According to PBE0-D3(BJ), gaseous Bi(iBu)3 has a Bi-L bond length (L bound through C) of 2.269 Å, an IAO charge on the central Bi of 0.63 e and a q(Bi) of the central atom from Bader analysis of 0.89 e.
At the DFT (PBEsol) level, the band of the rock of SiH3 bonded to Si (mixed with the motion of the slab's own bonds; 2 modes per cell) at the reacting site after the step SiH4(g) → SiH3* + H* (at two bonded surface atoms (bare Si and bare Si)) on otherwise hydrogen-covered silicon (110) face (1.3 nm² surface cell) (remark: not checked against measurements; the product may have lower forms) shows an out-of-plane IR intensity per cell of 0.9 km/mol.